Simulation summary

compound	space group	system	theory	remark	result
diamond-cubic Ge	Fd-3m	Cu on Ge's site, with the pure elements as reservoirs	DFT-HSE06	an unsure finite-size correction; not checked against measurements	E_form (E_F at midgap) 1.63 eV; favoured charge state with the Fermi energy at the middle of the band gap -1 e; ΔE_f(q = -1) with the Fermi energy at the VBM 2.01 eV; ΔE_f(q = -2) with the Fermi energy at the VBM 2.49 eV; ΔE_f(q = -3) with the Fermi energy at the VBM 3.23 eV
ZnInGaO4 (zinc indium gallium oxide)	No. 160	Pt_Ga defect, with the pure elements as reservoirs	DFT-HSE06	a hybrid suits this metal reservoir poorly; not checked against measurements	E_form (E_F at midgap) 5.56 eV; favoured charge state with the Fermi energy at the middle of the band gap 0.00 e; ΔE_f(q = +1) with the Fermi energy at the VBM 4.57 eV; ΔE_f(q = 0) with the Fermi energy at the VBM 5.56 eV; ΔE_f(q = -1) with the Fermi energy at the VBM 7.65 eV
monoclinic As2Se3	No. 14	H_Se defect, on the 4e site with 2 As neighbours at a mean 2.41 Å, with the pure elements as reservoirs	DFT-HSE06	not checked against measurements	E_form (E_F at midgap) 1.05 eV; favoured charge state with the Fermi energy at the middle of the band gap 0.00 e; ΔE_f(q = +1) with the Fermi energy at the VBM 0.11 eV; ΔE_f(q = 0) with the Fermi energy at the VBM 1.05 eV; ΔE_f(q = -1) with the Fermi energy at the VBM 2.17 eV
AlAs (aluminum arsenide)	-	P_As defect, with the pure elements as reservoirs	DFT-HSE06	not checked against measurements	E_form (E_F at midgap) -0.20 eV; favoured charge state with the Fermi energy at the middle of the band gap 0.00 e; ΔE_f(q = 0) with the Fermi energy at the VBM -0.20 eV